Simulation summary

Formula; Symmetry; Case; Method; Remark; Result; lab value
NbMoO4; Cmmm; -; PBE+U; -; density of states within about 0.2 eV of the Fermi energy 0.564 states/eV per atom; -
WMoTe4; -; sheet; DFT (r2SCAN); doubtful; density of states within about 0.2 eV of the Fermi energy 0.150 states/eV per atom; -
HfTi2V2N5; R-3m; +1.6% uniaxial strain along [0001]; DFT-LDA; -; density of states within about 0.2 eV of the Fermi energy 0.510 states/eV per atom; -
WMo3N4; P-3m1, no. 164; biaxially strained by +2% in the (0001) plane, cell otherwise fixed; TPSS; -; density of states within about 0.2 eV of the Fermi energy 0.388 states/eV per atom; -
WMoSi4; Cmmm, no. 65; ε_biax = -1.5% in the (100) plane; rSCAN; -; density of states within about 0.2 eV of the Fermi energy 0.065 states/eV per atom; -
TiNb2N3; I4/mmm, no. 139; -; SCAN; -; density of states within about 0.2 eV of the Fermi energy 0.452 states/eV per atom; -
RuRh3Co2; C2/m, no. 12; ε_biax = +2.4% in the (001) plane; DFT (PBEsol); -; "density of states within about 0.2 eV of the Fermi energy 1.478 states/eV per atom; spin polarisation in the vicinity of the Fermi level -3.92 %; maximum local spin moment 1.357 μ_B; mean in-plane stress (negative in compression) 12.49 GPa"; -
TiSnS2Se2; Pm, no. 6; using the ZrSnS2Se2 cell parameters; SCAN; -; density of states within about 0.2 eV of the Fermi energy 0.200 states/eV per atom; -
FeCo; Pm-3m, no. 221; using the FePd cell parameters; DFT (r2SCAN); -; "density of states within about 0.2 eV of the Fermi energy 0.237 states/eV per atom; maximum local spin moment 3.222 μ_B"; unstrained Fe0.5Co0.5 (alloy): ordered moment 2.9 μB (for Fe, neutron diffraction)
Mn3AlC; Pm-3m, no. 221; -; DFT (PBE); -; "density of states within about 0.2 eV of the Fermi energy 0.765 states/eV per atom; spin polarisation in the vicinity of the Fermi level -42.11 %; maximum local spin moment 1.352 μ_B"; ordered moment 1.25 μB (perovskite type, for Mn)
Fe4Co3Ni; Cmmm, no. 65; ε_biax = -1.5% in the (001) plane; WC; -; "density of states within about 0.2 eV of the Fermi energy 1.026 states/eV per atom; spin polarisation in the vicinity of the Fermi level -71.64 %; maximum local spin moment 2.668 μ_B"; -
FeSe; -; sheet, biaxially strained in plane by +1.5%; WC; doubtful; density of states within about 0.2 eV of the Fermi energy 0.664 states/eV per atom; -